Calculated properties

Within DFT-PBEsol, YScTa2O8 in P2 (-1.6% biaxial strain in the (001) plane) (remark: doubtful) is found to have an effective mass of electrons of 1.53 mₑ.